Within optB86b-vdW, Y3GaSe4S2 in P1 (remark: doubtful: it includes the strain energy of another functional's geometry) is found to have a mixing energy relative to Y3GaS6 and Y3GaSe6 in the Cmc21 structure of 6.214 meV atom⁻¹.